{"formula": "CaSnCl4", "sg": "P4/nmm", "case": "at 2 GPa", "xc": "LDA", "direction-averaged hole mass mh (harmonic mean) [m₀]": 1.296}